Relaxed structures from a DFT study of Fe on In's site in InAl3As4 (P-43m)

They can include metastable forms and reference structures, such as a clean host or a free molecule. Learned potentials proposed many of the starting structures, and made any amorphous part.

A periodic cell (Al18As24FeIn5, charge -1, atomic moments summing to 3.5 μB), relaxed in r2SCAN:
48
Lattice="-5.7807 -5.7807 5.7807 -5.7807 5.7807 5.7807 -5.7807 0 -11.5614" pbc="T T T"
Al -8.626 -0.02 -8.71
As -7.288 1.512 -7.288
Al -8.702 -2.917 -5.773
In -5.782 0.001 -5.786
Al -8.701 2.916 -5.809
As -10.149 -4.349 -4.378
As -7.293 -1.509 -4.283
As -10.056 1.508 -4.279
Al -11.549 -2.921 -2.929
Al -5.781 -2.883 -2.891
Al -8.671 0.003 -2.894
Al -11.585 2.918 -2.926
Al -2.847 0.026 -2.849
As -7.296 -4.278 -1.52
As -10.057 -1.514 -1.52
As -4.266 -1.505 -1.505
As -13.072 1.514 -1.521
As -7.281 1.505 -1.5
As -10.055 4.28 -1.518
Al -8.67 -2.887 -0.003
In -11.571 -0.001 -0.024
In -5.766 0 0.014
Al -8.669 2.904 -0.002
As -10.044 -4.279 1.514
As -13.072 -1.501 1.498
As -7.281 -1.511 1.512
As -10.06 1.505 1.494
As -4.268 1.514 1.516
As -7.282 4.284 1.51
Al -14.493 0.027 2.843
Al -11.56 -2.883 2.884
Al -5.792 -2.921 2.922
Al -8.668 0.004 2.888
Al -5.756 2.919 2.92
As -10.043 -1.512 4.274
As -4.259 -1.501 4.257
As -7.284 1.508 4.274
As -7.191 -4.348 4.373
As -4.371 4.355 4.372
Fe -5.78 -5.776 5.779
Al -8.637 -2.917 5.768
In -11.554 0 5.774
In -5.778 -0.007 5.776
Al -8.639 2.915 5.804
As -7.189 4.355 7.185
As -7.298 -1.497 7.297
As -10.053 1.51 7.283
Al -8.713 -0.02 8.705

A periodic cell (Al18As24FeIn5, charge +1, atomic moments summing to 3.6 μB), relaxed in r2SCAN with forces of up to 0.12 eV/Å left:
48
Lattice="-5.7807 -5.7807 5.7807 -5.7807 5.7807 5.7807 -5.7807 0 -11.5614" pbc="T T T"
As -7.329 1.538 -7.253
Al -8.685 -2.941 -5.824
In -5.813 -0.007 -5.772
Al -8.689 2.964 -5.745
As -10.14 -4.429 -4.357
As -7.324 -1.548 -4.291
As -10.054 1.522 -4.289
Al -11.593 -2.943 -2.912
Al -8.673 -0.007 -2.907
Al -2.909 -0.018 -2.904
Al -5.774 2.879 -2.886
Al -11.509 2.959 -2.923
As -10.047 -1.551 -1.552
As -13.032 1.538 -1.563
As -7.279 -4.283 -1.51
As -4.31 -1.486 -1.515
As -7.289 1.488 -1.505
As -10.045 4.299 -1.486
As -15.91 -1.332 -1.429
Al -8.671 -2.909 -0.003
In -11.531 -0.002 -0.048
In -5.804 -0.005 0.039
Al -8.666 2.88 -0.002
As -1.434 -1.329 1.429
As -10.062 -4.284 1.504
As -7.291 -1.551 1.544
As -13.028 -1.481 1.506
As -10.048 1.491 1.501
As -7.29 4.305 1.48
As -4.311 1.537 1.555
Al -5.75 -2.945 2.907
Al -14.43 -0.018 2.897
Al -8.665 -0.007 2.9
Al -2.916 0.039 2.918
Al -11.568 2.878 2.877
Al -5.825 2.96 2.914
As -10.014 -1.549 4.281
As -4.279 -1.52 4.272
As -7.282 1.523 4.281
As -7.212 -4.429 4.361
Al -8.647 2.962 5.736
Fe -5.78 -5.778 5.778
Al -8.657 -2.939 5.817
In -11.521 -0.005 5.759
In -5.778 0.01 5.776
As -7.279 -1.516 7.281
As -10.01 1.537 7.253
Al -8.643 0.031 8.639

A periodic cell (Al18As24FeIn5, charge +3, atomic moments summing to 2.3 μB), relaxed in r2SCAN:
48
Lattice="-5.7807 -5.7807 5.7807 -5.7807 5.7807 5.7807 -5.7807 0 -11.5614" pbc="T T T"
As -7.31 1.539 -7.251
Al -8.666 -2.887 -5.851
In -5.794 -0.009 -5.758
Al -8.676 2.925 -5.712
As -10.156 -4.408 -4.401
As -13.079 -1.478 -4.255
As -7.318 -1.544 -4.288
As -10.039 1.499 -4.273
Al -11.622 -2.902 -2.898
Al -2.908 -0.05 -2.893
Al -8.66 -0.029 -2.888
Al -11.476 2.939 -2.925
Al -5.769 2.863 -2.874
As -13.033 1.561 -1.558
As -7.302 -4.286 -1.539
As -10.036 -1.565 -1.543
As -4.317 -1.495 -1.512
As -7.291 1.492 -1.5
As -10.048 4.299 -1.489
As -15.94 -1.348 -1.373
In -11.538 -0.01 -0.061
Al -8.667 -2.932 -0.001
In -5.8 -0.01 0.045
Al -8.668 2.88 -0.006
As -1.414 -1.356 1.378
As -10.04 -4.284 1.529
As -7.292 -1.561 1.534
As -13.016 -1.492 1.501
As -10.041 1.493 1.496
As -7.29 4.306 1.479
As -4.31 1.562 1.555
Al -5.725 -2.907 2.893
Al -14.43 -0.056 2.883
Al -8.675 -0.034 2.88
Al -2.895 0.074 2.897
Al -11.573 2.861 2.865
Al -5.868 2.941 2.916
As -4.259 -1.488 4.246
As -10.019 -1.548 4.278
As -7.3 1.497 4.268
As -7.192 -4.408 4.404
In -11.537 -0.008 5.744
Al -8.662 2.921 5.707
Fe -5.785 -5.763 5.784
Al -8.672 -2.887 5.849
In -5.776 0.011 5.774
As -10.033 1.536 7.253
Al -8.661 0.073 8.659

A periodic cell (Al18As24FeIn5, charge -3, atomic moments summing to 2.5 μB), relaxed in r2SCAN with forces of up to 0.16 eV/Å left:
48
Lattice="-5.7807 -5.7807 5.7807 -5.7807 5.7807 5.7807 -5.7807 0 -11.5614" pbc="T T T"
As -7.293 1.506 -7.294
Al -8.734 -2.951 -5.756
In -5.783 -0.003 -5.787
Al -8.717 2.92 -5.84
As -10.177 -4.405 -4.402
As -13.066 -1.508 -4.271
As -7.307 -1.507 -4.286
As -10.057 1.518 -4.277
Al -11.533 -2.959 -2.954
Al -5.78 -2.853 -2.889
Al -8.668 0.01 -2.89
Al -11.618 2.924 -2.942
Al -2.845 0.044 -2.848
As -7.286 -4.266 -1.513
As -10.061 -1.512 -1.529
As -4.255 -1.503 -1.499
As -13.08 1.513 -1.519
As -7.274 1.515 -1.496
As -10.062 4.279 -1.528
As -15.943 -1.386 -1.396
Al -8.667 -2.854 -0.003
In -11.574 -0.007 -0.025
In -5.763 -0.009 0.014
Al -8.671 2.93 -0.004
As -1.393 -1.384 1.388
As -10.05 -4.265 1.505
As -13.083 -1.499 1.493
As -7.275 -1.509 1.524
As -10.064 1.514 1.49
As -4.263 1.513 1.515
As -7.281 4.282 1.52
Al -14.495 0.046 2.842
Al -2.843 -0.031 2.844
Al -11.56 -2.853 2.879
Al -8.67 0.007 2.886
Al -5.725 2.927 2.937
Al -5.807 -2.956 2.951
As -10.032 -1.512 4.278
As -4.267 -1.512 4.264
As -7.288 1.52 4.275
As -7.167 -4.404 4.396
Al -8.604 -2.948 5.752
In -11.554 -0.008 5.777
In -5.778 0.001 5.773
Al -8.623 2.923 5.838
Fe -5.78 5.766 5.775
As -10.05 1.506 7.289
Al -8.716 -0.03 8.71

A periodic cell (Al18As24FeIn5, charge -2, atomic moments summing to 2.7 μB), relaxed in r2SCAN with forces of up to 0.13 eV/Å left:
48
Lattice="-5.7807 -5.7807 5.7807 -5.7807 5.7807 5.7807 -5.7807 0 -11.5614" pbc="T T T"
Al -8.621 -0.044 -8.717
As -7.296 1.516 -7.299
Al -8.724 -2.935 -5.753
In -5.791 0.006 -5.8
Al -8.717 2.93 -5.834
As -10.171 -4.387 -4.397
As -7.294 -1.507 -4.283
As -10.064 1.516 -4.284
Al -11.53 -2.94 -2.947
Al -5.779 -2.88 -2.887
Al -8.679 0.009 -2.902
Al -11.612 2.929 -2.936
Al -2.836 0.046 -2.843
As -7.29 -4.278 -1.51
As -10.059 -1.511 -1.519
As -4.257 -1.506 -1.508
As -13.083 1.515 -1.519
As -7.279 1.501 -1.498
As -10.057 4.278 -1.521
Al -8.672 -2.884 -0.001
In -11.584 0.001 -0.024
In -5.751 0.001 0.016
Al -8.669 2.91 -0.002
As -10.052 -4.281 1.508
As -13.083 -1.5 1.5
As -7.279 -1.507 1.511
As -10.06 1.502 1.493
As -4.256 1.517 1.518
As -7.281 4.282 1.514
Al -14.504 0.047 2.839
Al -11.564 -2.878 2.879
Al -5.809 -2.937 2.94
Al -8.662 0.009 2.896
Al -5.73 2.931 2.931
As -10.044 -1.512 4.274
As -4.265 -1.51 4.263
As -7.278 1.517 4.28
As -7.168 -4.385 4.39
Al -8.615 -2.936 5.747
In -11.547 0.005 5.788
In -5.779 -0.016 5.776
Al -8.623 2.93 5.83
As -7.168 4.389 7.168
As -7.292 -1.509 7.292
As -10.046 1.515 7.291
Al -8.717 -0.042 8.709
As -10.168 -1.392 10.165
Fe -11.559 0.001 11.555

A periodic cell (Al18As24FeIn5, atomic moments summing to 4.2 μB), relaxed in r2SCAN:
48
Lattice="-5.7807 -5.7807 5.7807 -5.7807 5.7807 5.7807 -5.7807 0 -11.5614" pbc="T T T"
Al -8.647 0.011 -8.689
As -7.298 1.523 -7.274
Al -8.693 -2.912 -5.794
In -5.789 -0.001 -5.776
Al -8.698 2.92 -5.778
As -10.147 -4.361 -4.37
As -7.302 -1.522 -4.283
As -10.054 1.503 -4.277
Al -11.571 -2.915 -2.918
Al -8.668 -0.004 -2.892
Al -2.867 0.003 -2.866
Al -11.554 2.921 -2.922
Al -5.779 2.889 -2.892
As -7.293 -4.281 -1.522
As -10.053 -1.529 -1.528
As -4.279 -1.501 -1.505
As -13.061 1.525 -1.53
As -7.283 1.499 -1.499
As -10.056 4.285 -1.508
Al -8.669 -2.899 -0.003
In -11.557 -0.001 -0.032
In -5.778 -0.002 0.022
Al -8.669 2.896 -0.003
As -1.416 -1.406 1.413
As -10.046 -4.28 1.515
As -13.058 -1.497 1.496
As -7.284 -1.526 1.52
As -10.056 1.5 1.494
As -4.28 1.526 1.526
As -7.282 4.289 1.5
Al -5.77 -2.915 2.912
Al -14.472 0.003 2.86
Al -8.671 -0.005 2.886
Al -11.562 2.889 2.884
Al -5.788 2.922 2.915
As -10.035 -1.526 4.274
As -4.261 -1.499 4.259
As -7.287 1.503 4.272
As -7.195 -4.361 4.366
Fe -5.781 -5.777 5.779
Al -8.646 -2.912 5.79
In -11.546 -0.002 5.764
In -5.779 -0.001 5.776
Al -8.642 2.92 5.774
As -7.297 -1.494 7.296
As -10.044 1.522 7.27
Al -8.693 0.011 8.683
As -10.146 -1.406 10.145

A periodic cell (Al18As24FeIn5, charge +2, atomic moments summing to 1.5 μB), relaxed in r2SCAN:
48
Lattice="-5.7807 -5.7807 5.7807 -5.7807 5.7807 5.7807 -5.7807 0 -11.5614" pbc="T T T"
Al -8.651 0.067 -8.681
As -7.303 1.539 -7.256
As -10.188 4.413 -7.137
Al -8.678 -2.891 -5.843
In -5.785 -0.002 -5.756
Al -8.689 2.922 -5.725
As -10.191 -4.387 -4.424
As -7.317 -1.538 -4.293
As -10.039 1.491 -4.272
As -13.091 -1.473 -4.248
Al -11.615 -2.898 -2.906
Al -8.66 -0.024 -2.886
Al -2.88 -0.043 -2.867
Al -11.498 2.926 -2.93
Al -5.769 2.871 -2.873
As -7.311 -4.286 -1.548
As -10.044 -1.557 -1.538
As -4.306 -1.505 -1.507
As -7.286 1.492 -1.496
As -13.046 1.551 -1.549
As -10.056 4.292 -1.5
In -11.546 -0.008 -0.052
Al -8.667 -2.923 -0.003
In -5.788 -0.005 0.039
Al -8.668 2.887 -0.005
As -1.384 -1.375 1.361
As -10.028 -4.286 1.538
As -7.286 -1.554 1.528
As -13.03 -1.501 1.499
As -10.049 1.493 1.489
As -4.296 1.554 1.549
As -7.283 4.297 1.491
Al -5.728 -2.901 2.899
Al -14.458 -0.046 2.859
Al -8.677 -0.026 2.876
Al -11.572 2.871 2.863
Al -5.846 2.929 2.923
As -4.248 -1.481 4.241
As -10.018 -1.544 4.28
As -7.301 1.489 4.266
As -7.152 -4.387 4.424
In -11.547 -0.006 5.742
Al -8.651 2.917 5.721
Fe -5.785 -5.767 5.786
Al -8.66 -2.891 5.841
In -5.777 0.01 5.775
As -10.042 1.534 7.253
Al -8.688 0.068 8.676

A periodic cell (Al18As24FeIn5, charge +2, atomic moments summing to 2.9 μB), relaxed in r2SCAN with forces of up to 0.20 eV/Å left:
48
Lattice="-5.7807 -5.7807 5.7807 -5.7807 5.7807 5.7807 -5.7807 0 -11.5614" pbc="T T T"
As -7.314 1.527 -7.258
Al -8.662 -2.91 -5.85
In -5.795 -0.011 -5.762
Al -8.664 2.94 -5.743
As -10.152 -4.412 -4.41
As -13.066 -1.495 -4.275
As -7.321 -1.541 -4.295
As -10.044 1.519 -4.295
Al -11.616 -2.932 -2.918
Al -2.915 -0.052 -2.879
Al -8.667 -0.012 -2.901
Al -5.771 2.876 -2.876
Al -11.491 2.954 -2.937
As -10.044 -1.562 -1.558
As -13.03 1.551 -1.577
As -7.299 -4.282 -1.535
As -4.329 -1.498 -1.502
As -7.287 1.489 -1.498
As -10.044 4.303 -1.496
As -15.901 -1.32 -1.393
In -11.53 0.003 -0.068
Al -8.671 -2.918 -0.003
Al -8.666 2.88 -0.003
In -5.804 -0.001 0.057
As -1.443 -1.316 1.395
As -10.044 -4.284 1.528
As -13.009 -1.491 1.489
As -10.047 1.491 1.493
As -7.289 4.308 1.49
As -7.291 -1.562 1.55
As -4.314 1.55 1.569
Al -5.73 -2.935 2.913
Al -14.424 -0.053 2.872
Al -8.67 -0.014 2.893
Al -2.915 0.046 2.913
Al -11.571 2.874 2.866
Al -5.843 2.954 2.928
As -10.019 -1.541 4.284
As -4.274 -1.502 4.266
As -7.294 1.52 4.287
As -7.201 -4.414 4.42
In -11.539 -0.007 5.749
Al -8.671 2.94 5.734
Al -8.68 -2.907 5.844
In -5.778 0.014 5.776
Fe -5.78 5.76 5.778
As -10.025 1.527 7.259
Al -8.645 0.04 8.644

A periodic cell (Al36As48FeIn11, charge -1, atomic moments summing to 3.5 μB), relaxed in r2SCAN:
96
Lattice="5.7807 11.5614 5.7807 5.7807 5.7807 -11.5614 -5.7807 11.5614 -5.7807" pbc="T T T"
As 1.501 15.84 -13.076
As 4.268 24.644 -13.07
Al 2.883 14.455 -11.568
In -0.002 17.353 -11.577
Al 2.893 20.232 -11.568
As 4.279 10.046 -10.063
As 1.508 13.069 -10.05
As -1.501 15.84 -10.065
As 4.279 15.837 -10.063
As 1.511 18.849 -10.054
As 4.277 21.62 -10.06
As 7.298 18.843 -10.039
Al 5.803 8.624 -8.717
Al 2.894 11.546 -8.677
Al -0.005 14.451 -8.666
Al 5.788 14.456 -8.667
Al 2.892 17.334 -8.67
Al 0.002 20.232 -8.67
Al 5.786 20.235 -8.671
Al 2.89 23.12 -8.668
Al 8.661 23.115 -8.677
Al 5.757 26.055 -8.715
Al 8.708 17.362 -8.629
As 4.265 7.289 -7.307
As 7.281 10.039 -7.304
As 1.497 10.059 -7.281
As -1.521 13.073 -7.297
As 4.268 13.071 -7.296
As 1.498 15.844 -7.275
As 7.29 15.838 -7.283
As 4.269 18.853 -7.291
As 1.503 21.617 -7.277
As 7.291 21.609 -7.277
As 4.272 24.647 -7.305
As 10.134 18.758 -7.192
Al 2.894 8.666 -5.787
In -0.016 11.572 -5.782
In 5.792 11.566 -5.794
Al -2.925 14.413 -5.755
Al 2.891 14.451 -5.777
Al 8.702 14.486 -5.755
Fe 11.56 17.34 -5.78
In -0.007 17.358 -5.764
In 5.792 17.352 -5.781
Al 2.892 20.23 -5.769
Al 8.703 20.195 -5.802
In 5.776 23.133 -5.789
As -4.356 12.974 -4.37
As 10.135 15.925 -4.373
As 1.511 7.286 -4.273
As -1.509 10.056 -4.278
As 4.283 10.059 -4.284
As 1.507 13.068 -4.269
As 7.297 13.071 -4.278
As -1.512 15.827 -4.282
As 4.282 15.837 -4.279
As 7.297 18.849 -4.268
As 1.504 18.863 -4.251
As 4.272 21.626 -4.271
Al 2.884 5.765 -2.886
Al -0.004 8.673 -2.895
Al -2.927 11.58 -2.931
Al 2.891 11.553 -2.889
Al 5.786 14.446 -2.889
Al -0.004 14.453 -2.886
Al -2.881 17.335 -2.884
Al 2.895 17.339 -2.887
Al 8.703 17.307 -2.928
Al 5.781 20.227 -2.895
Al 2.855 23.088 -2.853
Al 0.023 20.278 -2.842
As 1.501 4.265 -1.499
As -1.514 7.287 -1.514
As 4.265 7.291 -1.511
As 1.502 10.055 -1.498
As -1.522 13.065 -1.523
As 4.266 13.071 -1.508
As 1.504 15.839 -1.5
As 7.289 15.839 -1.511
As 4.266 18.857 -1.504
As 1.426 21.707 -1.406
In -0.001 5.78 -0.001
Al 2.897 8.676 0.012
In -0.001 11.58 -0.001
In 5.779 11.571 0.012
Al 8.663 14.446 0.002
Al 2.889 14.452 0.012
In 5.776 17.34 0.001
In -0.003 17.36 -0.002
Al 2.859 20.264 -0.023
As 1.511 7.284 1.511
As 4.28 10.062 1.515
As 7.292 13.064 1.521
As 4.285 15.821 1.522
As 1.507 18.858 1.506
Al 5.761 14.404 2.937

A periodic cell (Al36As48FeIn11, charge +1, atomic moments summing to 3.6 μB), relaxed in r2SCAN:
96
Lattice="5.7807 11.5614 5.7807 5.7807 5.7807 -11.5614 -5.7807 11.5614 -5.7807" pbc="T T T"
As 1.408 18.756 -15.928
Al 0.012 14.482 -14.472
Al 2.867 17.349 -14.469
Al 2.895 11.562 -14.442
As 4.269 13.081 -13.067
As 1.502 15.843 -13.061
As 4.259 18.853 -13.077
As 4.261 24.631 -13.075
Fe 5.776 5.791 -11.56
Al 2.916 8.667 -11.554
In -0.012 11.587 -11.554
In 5.777 11.579 -11.56
Al 2.89 14.464 -11.555
In 0.001 17.358 -11.557
In 5.778 17.353 -11.559
Al 2.888 20.236 -11.56
In 5.775 23.142 -11.561
As 4.275 10.069 -10.054
As 7.286 13.075 -10.05
As -1.504 15.84 -10.054
As 4.273 15.847 -10.051
As 4.278 21.622 -10.062
As 1.508 13.075 -10.048
As 1.507 18.855 -10.047
As 7.296 18.855 -10.04
As 7.29 24.625 -10.046
Al 2.916 5.817 -8.701
Al -0.01 8.688 -8.664
Al 5.776 8.661 -8.698
Al 2.888 11.568 -8.661
Al 8.662 11.558 -8.674
Al 0 14.462 -8.662
Al 5.781 14.465 -8.67
Al 2.887 17.349 -8.659
Al 5.781 20.243 -8.667
Al 2.892 23.13 -8.678
Al -2.927 11.597 -8.638
Al 8.69 17.351 -8.647
As 4.278 7.301 -7.285
As 7.28 10.04 -7.298
As 1.502 10.059 -7.279
As -1.511 13.081 -7.277
As 4.273 13.082 -7.288
As 1.499 15.844 -7.271
As 7.282 15.848 -7.282
As 4.263 18.87 -7.283
As 1.499 21.632 -7.283
As 7.289 21.612 -7.269
As 4.271 24.652 -7.308
As 10.146 18.76 -7.188
Al 2.893 2.908 -5.785
In 0.002 5.806 -5.787
Al -2.916 8.701 -5.763
Al 2.893 8.682 -5.774
In -0.001 11.577 -5.774
In 5.79 11.577 -5.791
Al -2.924 14.441 -5.778
Al 2.888 14.461 -5.771
Al 8.692 14.484 -5.791
In -0.015 17.358 -5.765
In 5.772 17.362 -5.784
Al 2.876 20.25 -5.771
As 10.149 15.922 -4.367
As 1.508 7.294 -4.267
As -1.505 10.063 -4.274
As 4.286 10.065 -4.277
As 1.509 13.074 -4.267
As 7.304 13.09 -4.282
As -1.522 15.822 -4.277
As 4.273 15.852 -4.276
As 1.493 18.872 -4.25
As 7.278 18.867 -4.281
As 4.243 21.637 -4.25
Al 0.002 2.885 -2.858
Al 2.895 5.787 -2.887
Al 0 8.683 -2.885
Al 5.784 8.68 -2.887
Al 2.897 11.569 -2.888
Al -0.005 14.456 -2.886
Al 5.783 14.469 -2.898
Al 2.878 17.35 -2.882
Al -0.017 20.266 -2.863
As 1.502 4.287 -1.5
As 4.269 7.301 -1.501
As 1.506 10.065 -1.503
As 4.272 13.089 -1.511
As 1.495 15.84 -1.497
As 7.304 15.854 -1.531
As 4.248 18.872 -1.503
As 1.407 21.703 -1.405
Al 2.886 8.683 0.007
In 5.772 11.581 -0.003
Al 2.888 14.462 0.008
As 4.274 10.067 1.505
As 7.275 13.086 1.503
As 4.288 15.83 1.514

A periodic cell (Al36As48FeIn11, charge -2, atomic moments summing to 2.7 μB), relaxed in r2SCAN:
96
Lattice="5.7807 11.5614 5.7807 5.7807 5.7807 -11.5614 -5.7807 11.5614 -5.7807" pbc="T T T"
As 1.5 15.836 -13.082
Al 2.88 14.456 -11.572
In -0.001 17.35 -11.585
Al 2.895 20.237 -11.569
As 4.28 10.041 -10.061
As 1.509 13.066 -10.053
As -1.5 15.838 -10.068
As 4.283 15.833 -10.064
As 1.512 18.849 -10.056
As 4.278 21.623 -10.059
Al 5.824 8.615 -8.724
Al 2.896 11.54 -8.68
Al -0.012 14.44 -8.668
Al 5.797 14.459 -8.662
Al 2.893 17.331 -8.673
Al 0.002 20.229 -8.669
Al 5.793 20.237 -8.675
Al 2.888 23.121 -8.663
Al 5.734 26.061 -8.726
As 4.267 7.289 -7.311
As 7.279 10.047 -7.297
As 1.495 10.056 -7.282
As -1.53 13.07 -7.295
As 4.271 13.069 -7.296
As 1.497 15.836 -7.282
As 7.302 15.836 -7.279
As 4.276 18.849 -7.298
As 1.503 21.611 -7.275
As 7.297 21.609 -7.278
As 4.272 24.641 -7.299
Al 2.894 8.658 -5.792
In -0.023 11.569 -5.782
In 5.797 11.57 -5.785
Al 2.892 14.448 -5.779
In 5.801 17.349 -5.783
In -0.004 17.351 -5.765
Al 2.9 20.224 -5.77
Al 8.724 20.177 -5.82
In 5.775 23.122 -5.789
Al -2.943 14.395 -5.737
Al 8.729 14.503 -5.732
As -4.385 12.957 -4.385
As 10.174 15.949 -4.39
As 1.508 7.285 -4.272
As -1.52 10.056 -4.282
As 4.28 10.056 -4.285
As 1.505 13.068 -4.269
As 7.301 13.076 -4.274
As -1.515 15.828 -4.284
As 4.287 15.831 -4.279
As 7.31 18.843 -4.273
As 1.507 18.857 -4.26
As 4.275 21.619 -4.268
Al 2.881 5.76 -2.885
Al -0.011 8.675 -2.9
Al -2.948 11.595 -2.948
Al 2.889 11.551 -2.888
Al 5.791 14.444 -2.881
Al -0.008 14.456 -2.886
Al -2.875 17.338 -2.876
Al 2.899 17.34 -2.893
Al 8.724 17.284 -2.943
Al 5.788 20.214 -2.904
Al 0.048 20.284 -2.832
Al 2.838 23.065 -2.838
As 1.502 4.259 -1.502
As -1.513 7.284 -1.514
As 4.265 7.288 -1.51
As 1.499 10.052 -1.499
As -1.526 13.064 -1.526
As 4.263 13.069 -1.506
As 1.504 15.841 -1.504
As 7.295 15.838 -1.506
As -1.51 18.869 -1.51
As 4.263 18.86 -1.509
As 1.391 21.729 -1.388
In -0.001 5.77 -0.002
Al 2.9 8.678 0.017
In -0.002 11.584 -0.003
In 5.779 11.568 0.019
Al 8.658 14.434 0.007
Al 2.886 14.456 0.013
In 5.772 17.341 -0.007
In -0.002 17.368 -0.003
Al 2.835 20.28 -0.046
As 1.511 7.281 1.511
As 4.283 10.056 1.52
As 1.521 13.057 1.521
As 7.289 13.062 1.528
As 4.284 15.828 1.515
As 1.506 18.864 1.505
Al 2.948 11.595 2.948
Al 5.741 14.396 2.942
Al 2.876 17.336 2.876
As 4.382 12.962 4.381
Fe 5.777 11.566 5.777

A periodic cell (Al36As48FeIn11, atomic moments summing to 4.2 μB), relaxed in r2SCAN:
96
Lattice="5.7807 11.5614 5.7807 5.7807 5.7807 -11.5614 -5.7807 11.5614 -5.7807" pbc="T T T"
As 1.415 18.761 -15.925
Al 0.004 14.481 -14.475
As 1.503 15.844 -13.063
As 4.264 24.633 -13.076
Al 2.918 8.649 -11.555
In -0.003 11.576 -11.56
Al 2.89 14.457 -11.56
In -0.002 17.353 -11.563
Al 2.887 20.23 -11.562
As 4.28 10.065 -10.061
As 7.29 13.073 -10.051
As -1.501 15.843 -10.06
As 4.278 15.844 -10.058
As 1.507 18.849 -10.05
As 4.281 21.618 -10.065
As 7.29 24.629 -10.05
As 1.51 13.075 -10.047
As 7.301 18.848 -10.04
Al 2.916 5.787 -8.697
Al 5.778 8.648 -8.7
Al -0.006 8.681 -8.668
Al 2.891 11.557 -8.669
Al 0 14.461 -8.666
Al 5.783 14.457 -8.672
Al 2.887 17.339 -8.668
Al 5.782 20.233 -8.669
Al 2.893 23.118 -8.675
Al -2.919 11.568 -8.643
As 4.268 7.297 -7.291
As 7.283 10.038 -7.302
As 1.501 10.062 -7.28
As -1.511 13.078 -7.291
As 4.269 13.079 -7.293
As 1.499 15.848 -7.27
As 7.282 15.844 -7.285
As 4.264 18.857 -7.288
As 1.5 21.625 -7.282
As 7.295 21.603 -7.274
As 4.27 24.648 -7.309
Al 2.892 2.9 -5.784
In 0.001 5.794 -5.782
Al -2.916 8.7 -5.775
Al 2.894 8.68 -5.778
In -0.003 11.572 -5.782
In 5.793 11.573 -5.796
Al -2.921 14.428 -5.781
Al 2.889 14.455 -5.776
Al 8.696 14.483 -5.785
In -0.017 17.354 -5.767
In 5.78 17.354 -5.783
Al 2.881 20.235 -5.775
As 10.144 15.926 -4.362
As 1.513 7.295 -4.269
As -1.502 10.063 -4.278
As 4.29 10.068 -4.282
As 1.509 13.069 -4.271
As 7.31 13.084 -4.28
As -1.522 15.82 -4.278
As 4.278 15.846 -4.281
As 7.283 18.857 -4.27
As 4.253 21.629 -4.265
As 1.5 18.864 -4.25
Al 0.005 2.869 -2.861
Al -2.888 5.773 -2.887
Al 2.89 5.777 -2.888
Al 0 8.677 -2.889
Al 5.783 8.674 -2.891
Al -2.916 11.561 -2.915
Al 2.893 11.558 -2.892
Al -0.003 14.449 -2.892
Al 5.783 14.454 -2.898
Al 2.886 17.337 -2.885
Al -0.007 20.263 -2.864
As 1.501 4.284 -1.499
As -1.513 7.296 -1.512
As 4.266 7.298 -1.511
As 1.504 10.063 -1.502
As -1.526 13.073 -1.525
As 4.271 13.076 -1.515
As 1.496 15.836 -1.499
As 7.295 15.847 -1.526
As 4.251 18.868 -1.508
As 1.416 21.706 -1.416
Fe -0.001 0.002 0
In -0.002 5.797 0
Al 2.888 8.676 0.005
In -0.003 11.574 -0.003
In 5.777 11.573 0
Al 2.891 14.452 0.004
In -0.003 17.354 -0.002
As 4.276 10.064 1.502
As 7.29 13.075 1.504
As 4.286 15.822 1.515
Al 2.886 5.774 2.887
Al 2.916 11.562 2.917
As 4.364 12.982 4.365

A periodic cell (Al18As24FeIn5, charge +1, net moment 4 μB), relaxed in HSE06:
48
Lattice="-5.7807 -5.7807 5.7807 -5.7807 5.7807 5.7807 -5.7807 0 -11.5614" pbc="T T T"
As -7.32 1.536 -7.257
Al -8.689 -2.939 -5.821
In -5.811 -0.008 -5.771
Al -8.689 2.957 -5.753
As -10.129 -4.415 -4.337
As -7.325 -1.549 -4.291
As -10.051 1.521 -4.289
Al -11.59 -2.936 -2.909
Al -8.675 -0.008 -2.905
Al -2.909 -0.019 -2.907
Al -5.776 2.881 -2.882
Al -11.511 2.954 -2.926
As -13.038 1.54 -1.561
As -7.278 -4.279 -1.513
As -10.049 -1.549 -1.543
As -4.305 -1.49 -1.516
As -7.292 1.488 -1.505
As -10.049 4.296 -1.49
As -15.89 -1.344 -1.443
Al -8.671 -2.911 -0.001
In -11.536 -0.001 -0.041
In -5.799 -0.005 0.033
Al -8.666 2.885 -0.002
As -1.457 -1.341 1.449
As -10.065 -4.283 1.507
As -13.034 -1.488 1.504
As -7.288 -1.55 1.538
As -10.044 1.492 1.5
As -4.307 1.538 1.546
As -7.283 4.299 1.486
Al -5.755 -2.943 2.907
Al -14.427 -0.02 2.899
Al -8.663 -0.008 2.897
Al -2.922 0.045 2.922
Al -11.565 2.878 2.874
Al -5.814 2.957 2.917
As -10.018 -1.543 4.284
As -4.283 -1.52 4.274
As -7.282 1.523 4.277
As -7.229 -4.417 4.351
Al -8.647 2.956 5.736
Al -8.656 -2.933 5.812
In -11.526 -0.002 5.76
In -5.779 0.011 5.776
As -7.276 -1.515 7.278
As -10.014 1.537 7.258
Al -8.64 0.03 8.636
Fe -11.559 0 11.558
